Relaxed structures from a DFT study of a Ge dangling bond (backed by two Si and one Ge) near the interface of SiO2 on relaxed Si0.25Ge0.75(001)

They can include metastable forms and reference structures, such as a clean host or a free molecule. Learned potentials proposed many of the starting structures, and made any amorphous part.

A reaction's end (Ge70H6O72Si66), relaxed in HSE06:
214
Lattice="11.2212 0 0 0 11.2212 0 0.0683 0.5976 30.4881" pbc="T T T"
O 10.576 5.562 0.118
O 11.145 0.312 0.372
Ge 6.683 1.17 0.5
Ge 1.676 7.417 0.49
O 5.382 9.295 0.463
O 3.589 11.117 0.456
Si 4.803 4.827 0.73
Si 6.688 6.38 0.745
Si 0.977 1.483 0.811
Si 10.092 10.368 0.834
Si 9.638 4.495 0.903
Si 5.888 8.372 1.722
Si 2.769 0.378 1.821
Ge 5.679 2.933 1.929
Ge 2.913 5.817 1.883
Ge 8.349 0.187 2.033
Ge 0.11 8.642 1.967
Ge 11.062 3.036 2.112
Ge 8.32 5.753 2.339
Ge 4.179 1.608 3.332
Ge 1.465 4.406 3.339
Ge 4.304 7.269 3.289
Ge 7.055 9.819 3.326
Ge 1.59 10.03 3.317
Ge 9.871 7.277 3.43
Ge 9.716 1.597 3.519
Ge 7.017 4.187 3.592
Ge 0.044 0.138 4.746
Si 2.923 8.629 4.748
Ge 5.593 11.307 4.687
Si 2.837 3.009 4.761
Ge 5.576 5.748 4.789
Ge 0.038 5.785 4.781
Si 8.485 8.615 4.83
Si 8.445 2.941 4.993
Ge 1.443 1.597 6.134
Ge 1.481 7.227 6.124
Ge 7.069 7.168 6.143
Ge 7.002 1.487 6.19
Si 4.183 4.367 6.173
Si 9.867 4.383 6.204
Si 4.237 9.977 6.158
Si 9.863 9.984 6.171
Ge 2.853 0.16 7.545
Ge 5.641 8.596 7.538
Ge 0.036 2.986 7.569
Ge 5.595 2.964 7.551
Ge 2.829 5.776 7.563
Ge 8.466 5.767 7.578
Ge 0.035 8.599 7.559
Ge 8.47 11.347 7.58
Ge 4.21 1.583 9.011
Ge 9.848 1.579 8.992
Ge 7.057 4.336 8.983
Ge 1.446 4.363 9.004
Ge 4.23 7.201 8.975
Ge 9.838 7.201 9.004
Ge 1.46 9.977 8.999
Ge 7.06 9.953 8.998
Si 2.85 3 10.399
Si 8.477 2.974 10.38
Ge 11.223 5.744 10.4
Ge 5.617 5.756 10.373
Si 2.864 8.59 10.389
Si 8.441 8.591 10.393
Ge 0.031 11.38 10.413
Ge 5.645 11.379 10.4
Si 9.813 9.965 11.735
Ge 1.469 1.615 11.798
Ge 7.09 1.603 11.783
Si 9.827 4.333 11.771
Si 4.219 4.372 11.763
Ge 1.458 7.161 11.754
Ge 7.035 7.185 11.768
Si 4.243 9.966 11.752
Ge 8.432 5.727 13.137
Ge 11.186 8.548 13.083
Ge 2.915 11.39 13.149
Ge 11.247 3.017 13.213
Ge 5.663 3.058 13.152
Ge 2.833 5.72 13.2
Ge 5.59 8.577 13.186
Ge 8.491 11.37 13.176
Ge 1.398 9.961 14.414
Ge 9.84 7.095 14.548
Ge 4.346 1.613 14.573
Ge 9.846 1.606 14.627
Ge 4.143 7.192 14.636
Ge 7.091 9.927 14.57
Ge 1.452 4.352 14.725
Ge 7.01 4.461 14.671
Si 8.513 8.535 15.922
Si 2.663 8.601 15.917
Ge 0.092 11.356 15.939
Si 2.891 2.88 16.035
Si 8.435 3.022 15.981
Ge 5.765 11.376 15.99
Ge 11.244 5.828 16.132
Ge 5.583 5.92 16.127
Ge 3.775 10.381 17.019
Si 2.05 0.871 17.111
Si 10.313 9.526 17.094
Si 7.222 1.559 17.338
Si 0.829 7.852 17.256
Si 4.285 4.298 17.364
Si 7.073 7.388 17.418
Ge 9.916 4.206 17.479
H 10.937 3.16 17.956
O 8.418 0.916 18.293
O 7.773 6.28 18.368
Si 5.55 2.667 18.534
O 3.344 5.106 18.482
O 6.494 8.535 18.454
H 3.975 10.023 18.489
O 9.891 9.957 18.629
O 1.865 0.825 18.769
O 1.003 7.74 18.908
O 4.374 1.599 18.958
Si 8.892 5.495 19.223
Si 9.007 11.086 19.372
O 0.934 5.253 19.598
Si 2.937 1.604 19.7
Si 2.417 4.652 19.729
O 2.311 3.071 19.802
O 9.958 6.588 19.787
O 6.198 3.186 19.923
Si 6.653 9.156 19.942
Si 0.336 6.711 19.964
O 7.707 10.372 20.024
O 9.962 0.605 20.471
O 8.143 4.824 20.5
O 5.209 9.694 20.473
H 10.912 3.181 20.945
Si 6.703 4.269 20.986
O 7.14 8.015 21
O 2.999 5.137 21.142
O 5.589 5.437 21.059
O 3.176 1.032 21.174
O 3.972 7.525 21.275
O 0.678 7.128 21.481
H 10.833 3.463 21.629
Si 4.225 5.991 21.706
Si 4.421 9.011 21.721
Si 10.561 11.467 21.943
O 3.132 9.858 22.175
O 10.085 9.946 22.169
O 0.949 11.478 22.181
O 6.853 3.5 22.385
Si 2.557 11.369 22.363
Si 6.93 8.015 22.608
O 5.535 8.814 22.906
O 9.887 1.213 23.04
Si 0.501 6.888 23.065
O 6.892 6.507 23.166
O 4.204 5.838 23.313
O 11.027 5.468 23.389
O 8.14 8.714 23.364
Si 9.669 9.141 23.49
O 10.726 7.968 23.702
O 3.097 0.659 23.801
O 1.917 6.998 23.818
Si 6.567 3.06 23.905
O 5.201 2.224 24.051
Si 9.328 1.946 24.361
O 7.722 2.035 24.36
O 9.892 3.436 24.37
Si 3.203 6.31 24.494
Si 10.139 4.983 24.649
Si 7.167 5.929 24.657
O 6.543 4.434 24.782
O 8.764 5.812 24.824
O 9.691 10.048 24.787
Si 4.086 1.385 24.862
O 2.803 5.017 25.357
O 3.935 7.39 25.44
O 9.79 1.2 25.72
O 3.205 2.448 25.687
O 6.529 6.993 25.712
O 4.753 11.582 25.942
O 10.962 5.158 26.017
Si 10.225 10.896 26.008
O 0.617 10.782 26.121
Si 3.224 3.879 26.41
Si 5.192 7.597 26.438
O 5.22 9.163 26.863
O 4.654 4.194 27.086
Si 4.51 10.587 27.213
O 9.583 10.282 27.36
O 2.905 10.437 27.376
Si 1.424 11.028 27.505
O 2.185 3.841 27.619
Si 10.727 5.081 27.603
O 1.327 1.379 27.813
O 5.009 6.717 27.783
O 9.227 5.584 27.962
O 10.943 3.558 28.151
Si 5.238 5.172 28.224
O 6.798 4.766 28.349
O 0.579 6.092 28.285
Si 1.176 2.867 28.389
Si 10.304 9.748 28.703
O 0.64 10.227 28.673
O 5.04 11.163 28.652
O 10.348 8.153 28.882
Si 8.069 5.436 29.076
Si 0.18 7.077 29.511
H 7.438 2.319 29.743
O 4.522 4.99 29.66
O 7.533 6.832 29.749
O 1.56 2.837 29.949
O 9.503 10.39 29.942
O 8.668 4.481 30.26
Si 5.106 11.334 30.289
H 2.748 9.032 30.439

A reaction's end (Ge70H6O72Si66), relaxed in HSE06:
214
Lattice="11.2212 0 0 0 11.2212 0 0.0683 0.5976 30.4881" pbc="T T T"
O 10.552 5.581 0.113
O 11.135 0.306 0.37
Ge 6.676 1.167 0.5
Ge 1.665 7.415 0.486
O 5.376 9.29 0.461
O 3.582 11.111 0.456
Si 4.796 4.822 0.725
Si 6.682 6.373 0.74
Si 0.97 1.476 0.805
Si 10.083 10.361 0.83
Si 9.633 4.497 0.9
Si 5.882 8.365 1.718
Si 2.76 0.373 1.82
Ge 5.67 2.929 1.926
Ge 2.904 5.812 1.875
Ge 8.341 0.181 2.03
Ge 0.1 8.636 1.965
Ge 11.058 3.035 2.104
Ge 8.309 5.745 2.339
Ge 4.17 1.602 3.329
Ge 1.46 4.402 3.334
Ge 4.296 7.263 3.284
Ge 7.048 9.813 3.323
Ge 1.58 10.024 3.315
Ge 9.862 7.27 3.427
Ge 9.71 1.594 3.511
Ge 7.006 4.181 3.591
Ge 0.034 0.133 4.741
Si 2.914 8.621 4.744
Ge 5.584 11.3 4.683
Si 2.829 3.003 4.757
Ge 5.565 5.742 4.786
Ge 0.029 5.778 4.776
Si 8.476 8.609 4.827
Si 8.436 2.933 4.987
Ge 1.435 1.591 6.129
Ge 1.472 7.22 6.12
Ge 7.059 7.162 6.14
Ge 6.993 1.479 6.185
Si 4.173 4.36 6.171
Si 9.856 4.376 6.198
Si 4.228 9.97 6.154
Si 9.854 9.978 6.167
Ge 2.843 0.152 7.541
Ge 5.586 2.955 7.546
Ge 5.629 8.588 7.535
Ge 0.025 2.978 7.562
Ge 2.816 5.768 7.559
Ge 8.456 5.76 7.574
Ge 0.025 8.59 7.554
Ge 8.46 11.339 7.577
Ge 4.2 1.574 9.007
Ge 9.842 1.569 8.986
Ge 7.047 4.326 8.977
Ge 1.43 4.356 8.999
Ge 4.219 7.191 8.97
Ge 9.827 7.193 9.001
Ge 7.048 9.946 8.994
Ge 1.451 9.966 8.995
Si 2.832 2.989 10.39
Si 8.471 2.965 10.37
Ge 5.604 5.745 10.367
Ge 11.209 5.737 10.4
Si 2.853 8.579 10.385
Si 8.428 8.582 10.39
Ge 5.634 11.371 10.398
Ge 11.241 11.366 10.409
Si 4.233 9.954 11.749
Si 9.799 9.954 11.735
Ge 1.458 1.6 11.792
Ge 7.088 1.595 11.772
Si 9.813 4.323 11.772
Si 4.197 4.362 11.75
Ge 1.445 7.155 11.753
Ge 7.021 7.174 11.761
Ge 5.649 3.048 13.123
Ge 8.412 5.717 13.136
Ge 11.172 8.538 13.088
Ge 2.906 11.377 13.146
Ge 11.234 2.999 13.207
Ge 2.819 5.712 13.195
Ge 5.578 8.563 13.183
Ge 8.481 11.361 13.176
Ge 1.381 9.958 14.417
Ge 4.365 1.592 14.552
Ge 9.831 1.599 14.632
Ge 9.823 7.078 14.552
Ge 4.125 7.185 14.636
Ge 7.085 9.908 14.567
Ge 1.452 4.324 14.71
Ge 6.959 4.462 14.655
Si 8.364 3.007 15.946
Si 8.507 8.527 15.93
Si 2.638 8.585 15.915
Si 2.931 2.863 16.009
Ge 5.751 11.344 15.987
Ge 0.087 11.354 15.953
Ge 11.21 5.781 16.133
Ge 5.562 5.932 16.147
Ge 3.756 10.36 17.023
Si 2.063 0.878 17.099
Si 10.31 9.512 17.104
Si 7.209 1.527 17.328
Si 0.811 7.81 17.254
Si 4.296 4.292 17.4
Si 7.045 7.422 17.44
H 1.511 4.137 17.526
Ge 9.774 4.209 17.465
H 1.188 3.553 17.855
H 10.642 3.073 18.023
O 8.426 0.898 18.267
O 7.714 6.343 18.442
Si 5.569 2.656 18.538
O 6.47 8.592 18.454
H 3.956 10.014 18.497
O 3.382 5.047 18.582
O 9.887 9.94 18.641
O 1.862 0.893 18.756
O 1.016 7.684 18.9
O 4.373 1.614 18.963
Si 8.85 5.521 19.232
Si 9.013 11.088 19.369
Si 2.952 1.593 19.729
O 0.938 5.22 19.714
Si 2.43 4.628 19.831
O 9.962 6.575 19.774
O 6.239 3.171 19.917
O 2.346 3.049 19.989
Si 0.336 6.694 19.987
Si 6.646 9.187 19.955
O 7.708 10.397 20.038
O 9.978 0.618 20.455
O 8.151 4.831 20.526
O 5.209 9.719 20.508
Si 6.717 4.249 20.998
O 7.143 8.034 20.997
O 5.589 5.399 21.08
O 3.221 0.923 21.154
O 2.996 5.167 21.229
O 4.027 7.522 21.297
O 0.655 7.185 21.488
Si 4.256 5.993 21.752
Si 4.443 9.011 21.757
Si 10.577 11.484 21.931
O 3.136 9.815 22.24
O 10.079 9.973 22.17
O 0.966 11.472 22.171
O 6.873 3.469 22.388
Si 2.57 11.335 22.375
Si 6.953 8.014 22.608
O 5.57 8.824 22.932
O 9.927 1.263 23.013
Si 0.515 6.929 23.072
O 6.906 6.5 23.153
O 11.021 5.519 23.389
O 4.252 5.861 23.361
O 8.178 8.683 23.363
Si 9.687 9.167 23.498
O 10.782 8.033 23.739
O 3.106 0.666 23.799
O 1.944 7.007 23.802
Si 6.592 3.046 23.913
O 5.223 2.216 24.062
Si 9.359 1.972 24.346
O 9.882 3.474 24.349
O 7.75 2.02 24.365
Si 3.211 6.321 24.513
Si 10.14 5.015 24.644
Si 7.171 5.933 24.651
O 6.574 4.427 24.778
O 8.769 5.847 24.835
O 9.664 10.098 24.779
Si 4.095 1.387 24.864
O 2.791 5.024 25.359
O 3.916 7.401 25.478
O 9.849 1.238 25.704
O 3.212 2.457 25.679
O 6.514 6.991 25.698
O 4.753 11.584 25.947
O 10.967 5.167 26.014
Si 10.237 10.922 26
O 0.626 10.767 26.111
Si 3.225 3.885 26.406
Si 5.194 7.602 26.448
O 5.236 9.168 26.87
O 4.656 4.211 27.073
Si 4.515 10.587 27.216
O 9.589 10.317 27.354
O 2.91 10.427 27.376
Si 1.431 11.021 27.497
O 2.193 3.837 27.621
Si 10.728 5.077 27.598
O 1.334 1.375 27.795
O 5.03 6.724 27.797
O 9.226 5.576 27.959
O 10.946 3.551 28.137
Si 5.242 5.173 28.223
O 6.799 4.755 28.349
O 0.576 6.084 28.291
Si 1.179 2.86 28.379
Si 10.305 9.757 28.691
O 0.642 10.232 28.67
O 5.039 11.167 28.655
O 10.349 8.159 28.852
Si 8.07 5.428 29.074
Si 0.169 7.082 29.503
H 7.43 2.314 29.742
O 4.519 4.983 29.654
O 7.533 6.823 29.748
O 1.554 2.823 29.941
O 9.5 10.381 29.936
O 8.669 4.473 30.258
Si 5.1 11.331 30.291
H 2.738 9.031 30.436
